Calculated properties

Within DFT-LDA, neutral interstitial N (Nᵢ) in wurtzite GaN (36 atoms per supercell) is found to have a net spin moment of the cell of 1 μB and a largest spin moment on one atom of 0.418 μB. Within DFT (r2SCAN), I at the Se position (ISe) in antifluorite Li₂Se (substitution level 1/16) (remark: doubtful) is found to have a net spin moment of the cell of 0.109 μB and a largest spin moment on one atom of 0.001 μB. A neutral vacant Ge site (VGe) (site 2 of 3) in Ge₃Si₃N₈ [Pm] (28 atoms per supercell) was studied in DFT-LDA (remark: doubtful: the moment doesn't fit the electron count, so bands are partly filled on this k-mesh), where its net spin moment of the cell equals 3.408 μB and its largest spin moment on one atom equals 0.362 μB. Neutral interstitial N (Nᵢ) in Sc₃InGaN₅ (scandium indium gallium nitride) [Cm] (30 atoms per supercell) was studied in DFT (PBEsol), where its net spin moment of the cell equals 1 μB and its largest spin moment on one atom equals 0.258 μB.